First-principles data

[r²SCAN with a full core hole] low-density a-InGaZnO4 (ρ = 4.75 g/cm³), O atom (of a hydroxyl; neighbours Ga at 1.97 Å (which has 4 O), In at 2.14 Å (5 O), Zn at 2.47 Å (4 O); H at 0.981 Å; 0.98 Å from the defect) at interstitial H (charge +1; as a hydroxyl; nearest metals Ga at 2.4 Å, In at 2.7 Å, Zn at 2.9 Å, In at 2.9 Å and Zn at 3.2 Å), broadened by 1 eV, energy scale aligned to the experimental peak of ZnO (remark: such values missed their lab check; a learned potential made the glass): onset of the O K-edge absorption (where the cross-section reaches 0.25 Mb) = 533.80 eV, centroid of the O K-edge absorption (over 528 to 548 eV) = 539.17 eV, peak energy of the O K-edge absorption (the only peak) = 537.5 eV
[HSE06-D3(BJ) on r²SCAN+rVV10 geometries] bilayer of H-MoSeTe (Se-Mo-Te from the bottom) midway between AbA BaB and AbA CbC stacking, anion positions in capital letters, lowest atomic plane first (remark: not checked against measurements; sensitive to the layer spacing, which this method didn't relax): energy relative to AbA BaB stacking = 49.55 meV per unit cell
[r²SCAN] threefold-coordinated Si with back bonds to one Ge, one O and one Si near the interface of HfO2/SiO2 on Si-strained Si0.5Ge0.5(001), 0.4 Å into the Si0.5Ge0.5 from interface 4, the lower (001) face of Si0.5Ge0.5 against SiO2, total charge +1, reaction: Si-H → bare Si + H in a nearby bond (remark: one path at one site in one model; the same calculation in HSE06 missed its lab check): energy of the transition state relative to the neutral passivated site alone and a hole at the valence edge of Si0.5Ge0.5 = 3.07 eV, energy of the final state relative to the neutral passivated site alone and a hole at the valence edge of Si0.5Ge0.5 = 2.20 eV
[r²SCAN+rVV10//rev-vdW-DF2] reaction Rh(EtCp)(CO)2* + H* → Rh(CO)2* + EtCpH* on Rh(111) precovered with 10.2 H per nm², 1.57 nm² cell, EtCpH: 1-ethylcyclopentadiene (remark: the same calculation in rev-vdW-DF2 missed its lab check on clean surfaces' barriers; the barrier may be too high, as the path starts above the reactants' lowest state; the clean surface's value is doubtful; the slab's lower magnetic state isn't used; the clean surface's cell may differ in width): energy of the transition state less that on the clean surface, both relative to the gas = 1.13 eV
[r²SCAN+rVV10//rev-vdW-DF2] the reaction Ti(CH3)2Cp2* → Ti(cyclo[CCHCHCHCH])(CH3)2(Cp)* + H* on Si/Ti-terminated Ti5Si3(0001) (remark: this method puts whole depositions too far uphill; run without spin, with rev-vdW-DF2's change with spin added; the program warned about an electronic state; an adsorbate's ring lies on the surface, and has nearly left its metal): reaction energy (each species adsorbed separately) = -1.55 eV
[optB86b-vdW] antiparallel bilayer of GaSe-type AlS on HfS2 in AbC AccA stacking, stacking sequence read from the bottom up, capital letters denote anions, lattice-matched by strain (remark: not checked against measurements): interlayer spacing between the facing atomic planes = 3.064 Å, electrostatic potential step (vacuum above minus below) = 53.6 mV, interlayer shear mode of rigid layers = 18.7 cm-1, interlayer breathing mode of rigid layers = 38.1 cm-1
[HSE06 ΔSCF on r²SCAN+rVV10 geometries] bare (100)-oriented germanium surface with asymmetric dimers in a primitive (2×2) pattern, Si atom (in SiH3; bonded to 3 H, and to Ge of the surface) of reacted SiH3Cl (split into SiH3 (on Ge) and Cl (on Ge)), adsorption density 0.78 nm⁻² (remark: its lab check passed, but had no case like this; other products may be lower): core-level Si 2p3/2 binding energy (from the vacuum level of the adsorbate-free surface, calibrated to one measured line) = 104.88 eV
[r²SCAN ΔSCF] amorphous In-Ga-Zn oxide (In:Ga:Zn = 2:3:1), O atom (neighbours Ga at 1.88 Å (which has 4 O), In at 2.13 Å (5 O), In at 2.17 Å (6 O); 2.78 Å from the defect) at an O vacancy (charge +2; the missing O was bonded to 2 In, 1 Ga and 1 Zn; nearest metals In at 2.0 Å, Zn at 2.0 Å, In at 2.4 Å, Ga at 2.6 Å and Ga at 3.6 Å) (remark: not checked against measurements; a learned potential made the glass; without the cell's charged background, about 0.2 eV higher per unit of positive charge): core-level O 1s binding-energy shift (relative to its element's mean in the defect-free film) = -0.26 eV
[r²SCAN+rVV10 on r²SCAN geometries] β-Si3N4(0001) with 6.0 Si-H per nm² alongside 6.0 NH per nm², one impact of a neutral 25 eV Ar atom, θ_i = 0°, b = 0.10 Å from H at +0.6 Å and 0.53 Å from N at −0.2 Å relative to the top, T_slab = 0 K, at max force on the projectile (remark: not checked against measurements; one trajectory, not a mean): potential energy (relative to the slab at rest and the projectile far away) = 10.33 eV
[r²SCAN] single F atom inserted into amorphous Ru80P20, single cell, most stable site, neighbours Ru 2.13, 2.17, 2.20, 2.48, 2.71 Å, no ZPE (remark: not checked against measurements; a learned potential made the glass): solution energy at the most stable site (per atom, from F2 gas) = -0.49 eV
[HSE06 on r²SCAN+rVV10 geometries] single-layer Ga2O3 with an α-In2Se3-type structure, relaxed from polar initial positions, fourfold metal on the lower side, sixfold on the upper (remark: not checked against measurements): out-of-plane 2D polarization (positive upward) = -26.84 pC/m, electrostatic potential step (vacuum above minus below) = -3.032 V
[r²SCAN ΔSCF on HSE06 geometries] HfO2/SiO2/Si(110), O atom (bonded to 1 H at 1.00 Å, 1 Si at 1.70 Å and 1 Hf at 2.26 Å; bonded to the added H; at the SiO2/HfO2 interface nearest the channel's lower face) at interstitial H (charge +1; 0.2 Å into the amorphous SiO2 from the SiO2/HfO2 interface nearest the channel's lower face) in a stack (remark: atoms' shifts narrowly missed their lab check; one small model of the interface): core-level O 1s binding-energy shift (relative to the same atom without the defect) = 1.94 eV